thermal ALD of Ru on Ru(0001) from Ru(CH2CHCHCH2)(CO)3, then chd, doses: 10 Pa for 2 s then 100 Pa for 10 s, with 5 s purges, chd: 1,3-cyclohexadiene by a mean-field microkinetic model on RPBE//rev-vdW-DF2 (worse than guessing on published processes) (remark: this model missed its lab check; the precursor already loosens a ligand as it lands; the model has no sink for the precursor's carbon, so any that stays limits growth; no growth of Ru, with solid C favoured; that may be false, as this functional puts deposition too far uphill) → net growth per cycle (GPC) of Ru at 100 °C 0.00 atoms/nm², net growth per cycle (GPC) of Ru at 200 °C 0.00 atoms/nm², net growth per cycle (GPC) of Ru at 300 °C 0.00 atoms/nm², net growth per cycle (GPC) of Ru at 400 °C 0.00 atoms/nm²
beryllium telluride (BeTe) (space group F-43m), four-layer hexagonal inclusion on (111), both boundaries taken together by PBEsol on r2SCAN geometries → electron potential-energy step across the fault, towards the cation face -0.094 eV
hydroxylated m-HfO<sub>2</sub>(001) slab with 7.6 bridge-bonded OH per nm² of surface, N atom (in C9H24HfN3; bonded to 2 C and Hf; one of 2 alike) of the adsorbed product of the step O-H* + Hf(NEtMe)4 → O-Hf(NEtMe)3* + HNEtMe, adsorbed at an areal density of 0.95/nm² by r2SCAN+rVV10 (remark: the product may have lower forms) → r(N-C) 1.45 Å, r(N-Hf) 2.08 Å, height h above the top non-H atom of the adsorbate-free slab 2.5 Å
oxygen vacancy with 2 incorporated fluorine atoms near the interface of amorphous HfO<sub>2</sub> on amorphous In<sub>2</sub>O<sub>3</sub>, 1.0 angstroms inside the HfO<sub>2</sub> (amorphous) from interface 1 by HSE06 (remark: one site in one model; a lower structure may be missing; not checked against measurements) → reaction energy of passivation with F<sub>2</sub> as the atomic reservoir, E<sub>F</sub> at midgap of amorphous In<sub>2</sub>O<sub>3</sub> (negative if exothermic) -5.07 eV, energy of the passivation reaction with 2 HF that releases H<sub>2</sub> (negative = exothermic), E<sub>F</sub> at midgap of amorphous In<sub>2</sub>O<sub>3</sub> 0.74 eV
rearranged form of fluorinated β-Ga2O3(010), with terminal F and bridging F, after replacing 1.5 O per nm² by 2 F each, removal of one surface atom as GaF3(g), 1.37 nm² surface cell by rev-vdW-DF2//r2SCAN+rVV10 (remark: not checked against measurements; an upper bound) → removal energy at the easiest site found, with any ligands taken from the surface 2.54 eV
indium gallium zinc oxide (InGaZnO<sub>4</sub>) (space group P2/m), complex formed by a N dopant on an O site and a Ga vacancy (NO–VGa), ordered cation distribution, stable (not metastable) configuration for each charge state by DD-r2SCAN (remark: the pair may not be bound; the supercell may bias an open shell's anisotropy; not checked against measurements) → lowest principal elastic dipole moment at charge -3 and E<sub>F</sub> = E<sub>v</sub> (positive sign: defect expands the lattice) 3.5 eV, intermediate principal double-force moment of the defect (elastic dipole, positive = expansive), charge -3, Fermi level at the top of the valence band 13.0 eV, highest elastic dipole principal value for the defect with charge -3, Fermi level at the top of the valence band (expansion positive) 20.7 eV
the gas-phase ion-pair formation e⁻ + CuCl(NH3) → Cu(NH3)⁺ + Cl⁻ + e⁻ by r2SCAN-D4//ωB97X-D3(BJ) (remark: not checked against measurements) → reaction threshold energy from thermochemistry at 0 K 7.52 eV
CH<sub>3</sub>CH* → CH<sub>3</sub>* + CH* on Ru/Si-terminated RuSi(110) with the CsCl structure by harmonic transition-state theory on rev-vdW-DF2 (remark: this method missed its lab check on barriers) → log10(k<sub>f</sub>/s⁻¹) at 200 °C 1.2, log10(k<sub>f</sub>/s⁻¹) at 300 °C 3.3, log10(k<sub>f</sub>/s⁻¹) at 400 °C 4.7, log10 k<sub>b</sub> (s⁻¹ per site, unit coverages) at 300 °C 4.9
(0001)-oriented α-Al<sub>2</sub>O<sub>3</sub> with its surface hydroxylated to 15.3 bridging OH per nm², Zr atom (in C6H18N3Zr; bonded to 3 N, and to 3 O of the surface) of the adsorbed product of the step O-H* + Zr(NMe2)4 → O-Zr(NMe2)3* + HNMe2, adsorbed at an areal density of 0.73/nm² by PBEsol ΔSCF on r2SCAN+rVV10 geometries (remark: its lab check passed, but had no case like this; its calibration, in a metal, may not carry over; the product may have lower forms; less sure for a transition metal in a compound) → binding energy E<sub>b</sub> of the zirconium 3d5/2 level with respect to the vacuum level of the surface without adsorbates (calibrated to one measured line) 184.24 eV
PtCl(CO)⁻ formation through loss of neutral CO in DEA to gaseous PtCl(CO)<sub>2</sub> by r2SCAN-D4//ωB97X-D3(BJ) (remark: not checked against measurements) → reaction threshold energy from thermochemistry at 0 K -2.26 eV
OH-terminated a-WO<sub>3</sub> (4.1 OH/nm²) as a model for tungsten native oxide, tricarbonyl(trimethylenemethane)ruthenium adsorbed, surface cell area 1.46 nm², p = 10 Pa by transition-state theory on optB88-vdW//r2SCAN+rVV10 (remark: not checked against measurements; one patch of a glass that a learned potential made) → log10 of the equilibrium fractional coverage by the intact molecule at 250 °C, ignoring reactions -5.9
interstitial H in non-crystalline In-Zn oxide of metal ratio In:Zn = 1:2, electron chemical potential at the CBM, ½H<sub>2</sub> as the reservoir by r2SCAN (remark: a learned potential made the glass; not checked against measurements) → σ of the defect formation energy E^f over all sampled sites for q = +1 0.22 eV
near-interface oxygen vacancy in a-SiO<sub>2</sub>/a-InGaZnO<sub>4</sub>, 5.6 Å from interface 1 in a-SiO<sub>2</sub>, coordinated by 2 Si, E<sub>F</sub> at the a-InGaZnO<sub>4</sub> VBM, chemical potential referenced to O<sub>2</sub> molecules by HSE06 (remark: one site in one model; not converged with the cell's size; not checked against measurements) → defect formation energy E<sub>f</sub> for q = +2 -1.60 eV, defect formation energy E<sub>f</sub> for q = +1 1.86 eV
scandium trialuminide (Al<sub>3</sub>Sc) (space group Pm-3m), Mn replacing Al at the coherent twin interface with (111) twin plane by r2SCAN (remark: not checked against measurements) → E<sub>seg</sub> at the site nearest the fault plane, negative for binding -0.050 eV, change in fault energy per 1% of sites, estimated for a dilute random solid solution -1.4 mJ/m²
rutile tin(IV) oxide (space group P4<sub>2</sub>/mnm), As dopant on an O site (AsO) by DD-RSH-CAM (remark: an unsure finite-size correction; the host's gap may be too wide; this method missed its lab check) → charge-state transition level (+5/+3) under the CBM 1.25 eV
α-cristobalite SiO<sub>2</sub>(101) surface with 4.9 single silanol groups per nm², gain peak (mostly the antisymmetric C-H stretch of CH3 bonded to C) in the infrared difference spectrum (after less before, reacting groups only, field normal to the surface, 20 cm-1 line width) of the step O-H* + Ru(EtCp)(dmpd) → O-Ru(EtCp)* + Hdmpd (dmpd = 2,4-dimethylpentadienyl), cell area 1.6 nm² by r2SCAN+rVV10 (remark: not checked against measurements; the product may have lower forms) → increase in I<sub>IR</sub> per cell, reported as one line of the same peak amplitude 3.3 km/mol